Simulation summary

With PBEsol, we obtain for Si-site Sn (SnSi) in Ta$_{5}$B$_{2}$Si (Fmmm) (1 in 4) an energy of substitution of 2.5 eV.
With vdW-DF-cx, we obtain for Si-site Sn (SnSi) (site 3 of 5) in Ge$_{2}$Si$_{5}$C$_{5}$ (P3m1) (1 in 20) (remark: doubtful: it includes the strain energy of another functional's geometry) an energy of substitution of 0.6 eV.
With HSE06, we obtain for Sn-site In (InSn) (next to 3 Ge and 1 Sn) in ordered Sn$_{0.375}$Ge$_{0.375}$Si$_{0.25}$ (Pm) (1 in 12) (remark: doubtful: it includes the strain energy of another functional's geometry) an energy of substitution of 0.5 eV.
Calculations on Au substituting for Pd (4-fold site) in La2Pd3AgP4 (C222) (1 in 9) with vdW-DF2 yield an energy of substitution of 0.6 eV.
Calculations on Si substituting for Al in LiZn2AlO4 (I-42m) (1 in 5) with r²SCAN+rVV10 (remark: doubtful) yield an energy of substitution of 1.6 eV.
With SevenNet-0 (machine-learned potential), we obtain for Cu-site Co (CoCu) in MgPd$_{2}$Cu (C2/m) (1 in 8) an energy of substitution of 0.8 eV.
With r²SCAN+rVV10, we obtain for Pt-site Ag (AgPt) (next to 3 Ca, 3 In, 1 La and 4 Pt) in CaLaPt$_{4}$In$_{2}$ (P-6m2) (1 in 16) (remark: doubtful) an energy of substitution of 1.0 eV.
Calculations on Si-site Sb (SbSi) (next to 6 Si) in ordered Ge$_{0.125}$Si$_{0.875}$ (R-3m) (1 in 28) with SCAN yield an energy of substitution of 0.1 eV.
Calculations on Hf-site Ta (TaHf) in Hf$_{2}$Ge (I4/mcm) (1 in 16) with vdW-DF2 (remark: doubtful: it includes the strain energy of another functional's geometry) yield an energy of substitution of 0.5 eV.
With PET-OMAD-S (machine-learned potential), we obtain for Si substituting for Al (site 2 of 5) in La2AuAl7 (P4mm) (1 in 28) an energy of substitution of -0.3 eV.
Calculations on Ta-site vanadium in TiTaMo$_{2}$ (P4/mmm) (1 in 8) with r²SCAN+SOC yield an energy of substitution of 0.3 eV.
With PBEsol, we obtain for Sn-site Cu (CuSn) in ilmenite ZnSnO$_{3}$ (1 in 8) an energy of substitution of 5.0 eV.
Calculations on Mg-site Zn (ZnMg) (site 4 of 4) in Ca$_{3}$Mg$_{7}$Ag$_{4}$ (C2/m) (1 in 21) with r2SCAN yield an energy of substitution of 0.0 eV.
With mBEEF, we obtain for Ta substituting for W in barium manganese tungstate (I4/mmm) (substitution level 1/4) (remark: not the ground state; doubtful: it includes the strain energy of another functional's geometry) an energy of substitution of -2.0 eV.
Calculations on Ge-site Sb (SbGe) in Mg$_{2}$YCu$_{2}$Ge$_{2}$ (R-3m) (1 in 8) with PET-OMAD-S (machine-learned potential) yield an energy of substitution of 0.5 eV.
Calculations on Al-site Sn (SnAl) (next to 3 Ag and 9 Al) in AgAl (R-3m) (1 in 16) with r2SCAN yield an energy of substitution of 0.9 eV.
Calculations on Pd substituting for Ag in Ti2Ag (I4/mmm) (1 in 9) with rev-vdW-DF2 yield an energy of substitution of -1.1 eV.
With PBEsol, we obtain for Se substituting for Cl (site 4 of 4) in KMo2O2Cl7 (C2/c) (1 in 14) an energy of substitution of 1.5 eV.
Calculations on Ti-site Al (AlTi) in a sheet of HfTi$_{2}$Te$_{6}$ (1 in 8) with MACE-MPA-0 (machine-learned potential) yield an energy of substitution of 1.6 eV.
Calculations on Ni-site Cd (CdNi) in SrLaNiO$_{4}$ (I4mm) (1 in 5) with PBEsol (remark: doubtful: two programs disagree under PBEsol) yield an energy of substitution of 1.3 eV.
Calculations on Cl substituting for C in Ti2GaC MAX phase (P63/mmc) (1 in 8) with MACE-MPA-0 (machine-learned potential) yield an energy of substitution of 1.8 eV.
Calculations on Si-site Ni (NiSi) (site 2 of 3) in WGeSi (Fmm2) (1 in 12) with HSE06 yield an energy of substitution of 1.4 eV.
With TM, we obtain for Ga-site Zn (ZnGa) in MAX-phase Nb$_{2}$GaC (1 in 8) (remark: doubtful: it includes the strain energy of another functional's geometry) an energy of substitution of 0.8 eV.
Calculations on Al-site Cd (CdAl) in Ag$_{2}$Zn$_{3}$Al$_{2}$ (C2/m) (1 in 8) with PET-OMAD-S (machine-learned potential) yield an energy of substitution of 0.1 eV.